Simulation summary

- Sb2SeTe2, sheet, -1.5% biaxial strain in its plane: r2SCAN (remark: doubtful) valence band maximum below the vacuum level 5.4 eV
- PbSb2Te4, sheet: r2SCAN valence band maximum below the vacuum level 5.1 eV
- Sn2SiGeSe8, 2D sheet, both in-plane lattice constants changed by +4.8%: HSE06 valence band maximum below the vacuum level 6.7 eV
- GeSb2Se2Te2, 2D sheet, both in-plane lattice constants changed by -1.5%: PBE (remark: doubtful) valence band maximum below the vacuum level 5.6 eV
- P, sheet, +1.6% biaxial strain in its plane: vdW-DF-C09 valence band maximum below the vacuum level 5.1 eV
- ZrSn3S8, 2D sheet, both in-plane lattice constants changed by -1.2%: PBE valence band maximum below the vacuum level 6.6 eV
- InTe (indium monotelluride), 2D sheet: r2SCAN valence band maximum below the vacuum level 5.7 eV
- H2MnO2, 2D sheet, both in-plane lattice constants changed by +1%: PBE+D2 valence band maximum below the vacuum level 1.9 eV
- GeSe (germanium selenide), 2D sheet, uniaxial strain of +1.5% parallel to the shortest primitive vector: revTPSS valence band maximum below the vacuum level 4.4 eV
- BiSbS3, 2D sheet, both in-plane lattice constants changed by -0.8%: optB88-vdW (remark: doubtful) valence band maximum below the vacuum level 6.5 eV
- Al2SeS, 2D sheet, both in-plane lattice constants changed by +1.5%: PBEsol valence band maximum below the vacuum level 6.0 eV
- CdSe, sheet: LDA valence band maximum below the vacuum level 5.2 eV